Calculated properties

With r2SCAN+SOC, we obtain for the (001) facet of marcasite-type platinum dibismuthide (film thickness 10.4 Å) (remark: doubtful: it includes the strain energy of another functional's geometry) a specific surface energy of 0.80 J/m2.